r²SCAN run on TmPtBi in F-43m finished: average volume per atom = 24.4 A^3/atom